Simulation summary

According to harmonic transition-state theory on rev-vdW-DF2, the reaction cyclo[C(CH2CH3)(O)CHCCHCH]* → cyclo[C(CH2CH3)(O)CCCHCH]* + H* on Rh(211) (remark: this method missed its lab check on barriers) has a base-10 logarithm of the forward reaction rate constant in s⁻¹ at 200 °C of 9.2, a base-10 logarithm of the forward reaction rate constant in s⁻¹ at 300 °C of 10.0, a base-10 logarithm of the forward reaction rate constant in s⁻¹ at 400 °C of 10.5 and a log10 of the reverse rate coefficient in s⁻¹ per surface site at 300 °C, for unit coverages of the reacting species of 6.7.
According to ωB97X-D3(BJ), gaseous Re(OH)3⁺ (quartet, cation of: trihydroxorhenium) (remark: a ground state's spin is unsure) has a charge on the Re atom from Hirshfeld population analysis (HPA) of 0.96 e, a partial charge per OH ligand by Hirshfeld partitioning of 0.01 e, a Hirshfeld spin population on the Re atom of 2.59 and a spin population of each hydroxido ligand (Hirshfeld) of 0.14.